Simulation summary

1. MoNi2Si3 in R3m, W substituting for Mo, 1 in 4: HSE06 (remark: doubtful: it includes the strain energy of another functional's geometry) substitution energy 0.38 eV